Q: What does PBEsol on HSE06 geometries give for Ge on Si's site next to interstitial Si in diamond cubic Si [Fd-3m] (charge -1, spin 1/2, about Cs symmetry, nucleus: Si with 4 Si at 2.34 to 2.36 Å, 5.05 Å from the atom with the most spin, mean of 2 alike) (remark: probably depends on the cell's size; sensitive to the k-mesh)?
A: The local spin population from Voronoi analysis is 0.009 electrons.